[MACE-MPA-0 (machine-learned potential)] HgPbSe2Te2Zn2 in #1: ΔEf = -0.39 eV/atom
[r²SCAN] Co3Fe in #221: magnetic moment per atom = 2.03 μB/atom
[PBEsol] AlCdRh4TiZn in #99: cell volume per atom = 14.2 Å3/atom
[rSCAN] CuNiSiSr in #160 (remark: doubtful: it includes the strain energy of another functional's geometry): ΔEf = -0.40 eV/atom
[PET-OMat-S (machine-learned potential)] FeGeIr2 in #225: cell volume per atom = 14.0 Å3/atom
[HISS] AgAuIn4 in Pmma: N(E) within ~0.4 eV of EF = 0.280 states/eV per atom
[PET-MAD-S 1.6 (machine-learned potential)] RaSSrTe in #10, Pm order with 67% unlike pairs: E − E(R3m ordering) = 55.41 meV per atom
[PBEsol] NiPt2Sc in #139: C12 = 168.8 GPa, C13 = 156.9 GPa, C33 = 274.9 GPa, C44 = 95.01 GPa, highest spin magnetic moment among all atomic sites = 0.418 μB, νH = 0.318